Simulation summary

Fe$_2$(C$_2$O$_4$)(HPO$_4$)$_2$·2H$_2$O (P$\bar{1}$, #2), at T = 300 K | r2SCAN+U+rVV10 | v$_{median}$ of heat carriers along the axis of smallest κ: 1.7 km/s | median relaxation time of heat-carrying phonons along the lowest-κ direction: 6.9 ps